{"compound": "chalcopyrite zinc germanium diarsenide", "method": "HSE06, with r²SCAN's spin-orbit correction", "calculated band gap in the photodiode [eV]": 1.05}
{"compound": "trigonal GeSiO4", "space_group": "P3_121", "system": "wavelength: 193, thickness: 2000, diameter: 80, bias: 5, gap: HSE06, bands: semilocal, hole mobility: 0.7, shift: -0.81", "method": "HSE06, with r²SCAN's spin-orbit correction and a shift set by hand", "remark": "with an input set by hand", "calculated band gap in the photodiode [eV]": 5.70}
{"compound": "SrSnS3", "space_group": "Pnma", "method": "HSE06, with r²SCAN's spin-orbit correction", "calculated band gap in the photodiode [eV]": 1.63}
{"compound": "orthorhombic tetraindium tritelluride (In4Te3)", "space_group": "Pnnm", "method": "HSE06, with r²SCAN's spin-orbit correction", "calculated band gap in the photodiode [eV]": 0.44}
{"compound": "KC2N3", "space_group": "P21/c", "method": "HSE06, without spin-orbit coupling", "calculated band gap in the photodiode [eV]": 5.01}
{"compound": "CaAl4O7", "space_group": "C2/c", "system": "wavelength: 193, thickness: 2000, diameter: 80, bias: 5, gap: HSE06, bands: semilocal, hole mobility: 1.5", "method": "HSE06, without spin-orbit coupling", "remark": "with an input set by hand", "calculated band gap in the photodiode [eV]": 5.83}
{"compound": "orthorhombic Y3GaO6", "space_group": "Cmc2_1", "method": "HSE06, with r²SCAN's spin-orbit correction", "calculated band gap in the photodiode [eV]": 5.45}
{"compound": "rhombohedral SrPt(BO3)2", "space_group": "R-3", "method": "HSE06, with r²SCAN's spin-orbit correction", "calculated band gap in the photodiode [eV]": 4.01}
{"compound": "orthorhombic Ca2CdSb2", "space_group": "Pnma", "method": "HSE06, with r²SCAN's spin-orbit correction", "calculated band gap in the photodiode [eV]": 0.45}
{"compound": "tetragonal zinc carbodiimide (ZnCN2)", "space_group": "I-42d", "method": "HSE06, without spin-orbit coupling", "calculated band gap in the photodiode [eV]": 4.90}
{"compound": "Mg3TeO6", "space_group": "R-3", "system": "wavelength: 213, thickness: 1200, diameter: 40, bias: 3, gap: G0W0, bands: semilocal", "method": "G₀W₀@r²SCAN, with r²SCAN's spin-orbit correction", "calculated band gap in the photodiode [eV]": 6.35}
{"compound": "delafossite copper(I) aluminate", "space_group": "R-3m", "method": "HSE06, without spin-orbit coupling", "calculated band gap in the photodiode [eV]": 3.48}